Simulation summary

Au2Ca2Ga in C2/m by HSE12s → N(E) within ~0.4 eV of E_F 0.386 states/eV per atom